Crystal, System, Functional, Remark, "Zr 3d5/2 BE (vs. E_vac of the adsorbate-free surface, one-point calibration to experiment) [eV]"
pristine (-111) facet of m-ZrO2, "surface Zr atom (bonded to 6 O, and to O of the adsorbate; 0.8 Å below the adsorbate-free surface's top heavy atom; one of 2 alike) beside reacted H2O2 (split into HO2 (on Zr) and H (on O)), coverage 0.75 per nm²", PBEsol ΔSCF on r2SCAN+rVV10 geometries, "its lab check passed, but had no case like this; its calibration, in a metal, may not carry over; other products may be lower; less sure for a transition metal in a compound", 186.37